ZrGa2Si (space group Cmcm), (010) surface / r²SCAN / surface energy per unit area 0.89 J/m^2
orthorhombic triiron boride (space group Pnma) / r²SCAN / K0 211 GPa